DFT results

(110) PdAsO4 surface [I41md], 4.6 Å thick film by hybrid DFT (HSE06) => electronic density of states near the Fermi level (within about 0.2 eV) 0.335 states/eV per atom
(100) BaSrGe3 surface [Cmcm], 9.7 Å thick film by hybrid DFT (HSE06) (remark: doubtful: it includes the strain energy of another functional's geometry) => γ_surf 0.77 J/m²
(001) YNi4Sn6 surface [I-42m], 13.9 Å thick film by HSE12s (remark: doubtful: it includes the strain energy of another functional's geometry) => γ_surf 0.71 J/m²
Ti4TaGe3 [I4/mcm], neutral missing Ta atom, supercell size: 32 atoms, reference: pure elements by DFT (PBEsol) => formation enthalpy 2.01 eV
CuPSe [Pnma] by r2SCAN-L => electronic density of states near the Fermi level (within about 0.4 eV) 0.201 states/eV per atom
Zr2TiS6, neutral missing Zr atom in a sheet, cell size N_atoms = 27 by hybrid DFT (HSE06) (remark: doubtful) => CBM depth below vacuum 5.22 eV
La2ScTiO6 [P21/c], (010) surface, 5.7 Å film by r2SCAN+D3(BJ)-ATM => VBM depth below vacuum 2.85 eV
PdAl4Si [I41/amd], (110) surface, 6.3 Å film by DFT (LDA) => WF 4.45 eV